Computed values

Al<sub>6</sub>P<sub>2</sub>As<sub>3</sub>Sb in Cm, no. 8 / SCAN (remark: doubtful: it includes the strain energy of another functional's geometry) / formation energy -0.55 eV per atom